CsGaS2 (I222) by HSE → calculated minimum direct energy gap 4.01 eV